First-principles data

formula	case	theory	remark	result
interstitial O near the interface of amorphous Al2O3 on amorphous InGaZn4O7	0.1 Å into the amorphous Al2O3 from interface 1, bonded to 2 O at charge +2, bonded to 2 Al + 3 Zn at charge -2, Fermi level at the VBM of amorphous InGaZn4O7, against O2 molecules	hybrid DFT (HSE06)	one site in one model; not checked against measurements	ΔH_f (q = +2) -0.04 eV
oxygen interstitial near the heterointerface of an amorphous Al2O3 film on amorphous SiO2	site 4.7 Å deep on the a-Al2O3 side of interface 1, coordination 2 Al + 1 O for q = +1, 3 Al for q = -2, E_F at the a-Al2O3 VBM, chemical potential from molecular O2	hybrid DFT (HSE06)	one site in one model; includes a wider rearrangement of the stack; its depth differs with its charge; not checked against measurements	ΔH_f (q = +1) 0.46 eV
NH2NH on I-precovered Mo(110) (6.2 I/nm²)	supercell area of 1.12 nm²	RPBE//rev-vdW-DF2	the same calculation in rev-vdW-DF2 missed its lab check on clean surfaces	ΔE_f [NH3(g)/H2(g) reference] 1.61 eV; adsorption energy penalty vs. the clean surface (positive = weaker binding) 1.05 eV
an O vacancy in amorphous In-Nb oxide (In:Nb = 5:1)	mean over sites, Fermi level at the conduction band minimum, against ½O2	HSE06 (relaxed in HSE06)	a learned potential made the glass; not checked against measurements; single trapped electrons weren't searched, and may be lower in hybrids	charged-state formation energy (q = +2) 3.06 eV
V_O near the Al2O3/In0.5Ga0.5As(110) interface	5.5 Å into the amorphous Al2O3 from interface 2, the lower (110) face of In0.5Ga0.5As against Al2O3, at a site bonded to 3 Al, Fermi level at the VBM of In0.5Ga0.5As, against O2 molecules	DFT (r2SCAN)	one site in one model; not checked against measurements	ΔH_f (q = 0) 6.65 eV
near-interface Si vacancy in HfO2/Si(001)	0.3 Å into the Si from interface 2, the lower (001) face of Si against HfO2, at a site bonded to 2 O + 2 Si, Fermi level at the VBM of Si, against Si	HISS	one site in one model; includes a wider rearrangement of the stack; not converged with the cell's size; not checked against measurements	ΔH_f (q = -2) 4.60 eV
CH3C(C)NC* on Al/Co-terminated CoAl(110) precovered with 14.3 Al*/nm²	supercell area of 0.91 nm²	rev-vdW-DF2	this method missed its lab check on clean surfaces	ΔE_form with CH4, NH3 and H2 gases as the energy reference 5.30 eV
CH3O adsorbed on PF3-precovered Ir(111) with 2.9 PF3 per nm²	supercell area of 1.03 nm²	r2SCAN+rVV10//rev-vdW-DF2	the same calculation in rev-vdW-DF2 missed its lab check on clean surfaces	ΔE_form with CH4, H2O and H2 gases as the energy reference 1.11 eV; adsorption energy penalty vs. the clean surface (positive = weaker binding) 0.02 eV
interstitial hydrogen near the interface between GeO2 and Ge(001)	0.1 Å into the Ge from interface 2, bonded to 1 O at charge +1, bonded to 1 O at charge -1, Fermi level at the VBM of Ge, against H2 molecules	hybrid DFT (HSE06)	one site in one model; the H stays a proton, with its electrons on the stack's own atoms; not checked against measurements	ΔH_f (q = 0) 0.85 eV; ΔH_f (q = -1) 1.00 eV
oxygen interstitial defect in amorphous In-Ga-Zn oxide of metal composition In:Ga:Zn = 10:1:1	site hosting a peroxo group at defect charge 0, each O bound to two In (2.17, 2.21 Å for one and 2.16, 2.24 Å for the other), Fermi level at the bottom of the conduction band, with respect to 1/2 O2	HSE06 (relaxed in HSE06)	a learned potential made the glass; not checked against measurements, and a related check on crystals missed; one site in one model	charged-state formation energy (q = -1) 0.79 eV; charged-state formation energy (q = -2) -0.05 eV
CH3NH adsorbed on Mo/Si-terminated tetragonal MoSi2(110)	-	rev-vdW-DF2	this method missed its lab check	ΔE_form with CH4, NH3 and H2 gases as the energy reference 0.05 eV
NH2 adsorbed on C2H5-precovered Ru(0001) with 5.9 C2H5 per nm²	supercell area of 1.02 nm²	rev-vdW-DF2	this method missed its lab check on clean surfaces	ΔE_f [NH3(g)/H2(g) reference] -0.04 eV; adsorption energy penalty vs. the clean surface (positive = weaker binding) 0.71 eV